Simulation summary

| crystal | space group | case | theory | remark | result | measured |
|---|---|---|---|---|---|---|
| LTO lanthanum cuprate | - | Cd incorporated on the La sublattice, 1 out of 8 | HSE06 | - | N(E) within ~0.4 eV of E_F 0.112 states/eV per atom | - |
| Sc₂RuCo(110) surface | P4/mmm | d_slab = 8.8 Å | r2SCAN | - | N(E) within ~0.2 eV of E_F 0.924 states/eV per atom | - |
| HoFe₂B₂(100) surface | I4/mmm | d_slab = 3.6 Å | PBEsol+SOC | - | calculated E_g 0.00 eV | - |
| NbWS4 | Cm | sheet, 1 layer | r²SCAN+D3(BJ) | - | ⟨d_NN⟩ 2.419 Å; vertical distance between the top and bottom atoms 3.124 Å; a-axis lattice constant 3.263 Å; b-axis lattice constant 5.664 Å | - |
| TaCo₂Ni(100) surface | I4̄m2 | d_slab = 5.4 Å | HSE06 | - | calculated E_g 0.00 eV | - |
| La₃In₂Ga₂(010) surface | C2/m | d_slab = 6.2 Å | BEEF-vdW | - | work function φ 3.41 eV | - |
| Li₂AgAsS₄(100) surface | I4̄2m | d_slab = 13.9 Å | r²SCAN+rVV10 | - | CBM depth below vacuum 4.61 eV | - |
| Zr₈N₃O₂(110) surface | C2/m | d_slab = 16.5 Å | WC | - | work function φ 2.36 eV | - |
| Ti₃GaC | Cmmm | neutral Ti-on-Ga antisite defect, relative to the pure elements, supercell of 30 atoms | MACE-MPA-0 (machine-learned potential) | - | energy of formation 1.03 eV | - |
| BaSrGeO₄ | P2₁/m | neutral O vacancy (site 3 of 3), 28-site supercell | r²SCAN+rVV10 | - | calculated maximum gap around the Fermi energy 3.385 eV; calculated HOMO-LUMO energy gap ΔE_HL 3.385 eV | - |
| EuAl₂Ge₂(112̄0) surface | P3̄m1 | d_slab = 8.4 Å | HSE06 | doubtful | CBM depth below vacuum 3.34 eV | - |
| TiNiCuAl | Imm2 | - | vdW-DF-cx | - | volume per atom 12.8 Å³/atom | - |
| ZnTiF6 | R-3 | - | HISS | - | calculated E_g 7.57 eV | - |
| Co₂NiAgAl₄ | Cmmm | - | PBEsol | - | volume per atom 12.5 Å³/atom | - |
| TaNb8 | - | (100) film, about 10 Å thick, with Cr for the outermost Nb | r2SCAN | - | total magnetic moment per atom 1.00 μ_B/atom | - |
| ramsdellite titanium dioxide(100) surface | - | d_slab = 14.1 Å | HSE06 | - | ionisation energy 9.11 eV | TiO2 (phase not stated): ionisation energy 7.3 eV |